First-principles data

Q: What does r2SCAN+rVV10 give for lone titanium adatom on suspended monolayer graphene with a subnanometre pore of one missing C6 ring, its 6 rim atoms replaced by oxygen (remark: not checked against measurements; the atom falls into the opening, which then holds it)?
A: The permeation barrier across the sheet, referenced to the landing site is 0.00 eV.

Task: estimate the r2SCAN+rVV10 result for one Al atom on free-standing monolayer 1H-MoS2 with O in place of both S atoms of one column (remark: not checked against measurements).
Answer: permeation barrier across the sheet, referenced to the landing site 3.61 eV

Q: What does r2SCAN+rVV10 give for lone Pb atom on a substrate-free pristine GaSe single layer (remark: not checked against measurements; the top is a crossing of two electronic states)?
A: The permeation barrier across the sheet, referenced to the landing site is 1.76 eV.

Q: What does RPBE on r2SCAN+rVV10 geometries give for one Ta atom on free-standing monolayer 1H-MoTe2 with two Te vacancies, one in each face and as close as they can be (remark: not checked against measurements; leaving the opening costs more)?
A: The permeation barrier across the sheet, referenced to the landing site is 0.95 eV.

Task: estimate the rev-vdW-DF2 on r2SCAN+rVV10 geometries result for one Bi atom on free-standing monolayer 1H-WS2 with two S vacancies, one in each face and as close as they can be (remark: not checked against measurements).
Answer: permeation barrier across the sheet, referenced to the landing site 5.52 eV

Q: What does RPBE on r2SCAN+rVV10 geometries give for one Fe atom on a perfect, vacancy-free 1H-MoSe₂ ML sheet (freestanding) (remark: not checked against measurements)?
A: The permeation barrier across the sheet, referenced to the landing site is 0.81 eV.

Q: What does RPBE on r2SCAN+rVV10 geometries give for one Rh adatom on free-standing monolayer 1H-MoS₂ with a 21.8° pentagon-heptagon tilt boundary containing Mo-Mo bonds (remark: not checked against measurements; leaving the opening costs more)?
A: The permeation barrier across the sheet, referenced to the landing site is 1.60 eV.

Task: estimate the r2SCAN+rVV10 result for one oxygen atom on free-standing single-layer hexagonal BN containing a single boron vacancy (remark: r2SCAN+rVV10 missed the one such barrier measured; a lower path may be missing; only between two bound sites, not for getting free; leaving the opening costs more).
Answer: activation energy for crossing the sheet from the site where it lands 0.49 eV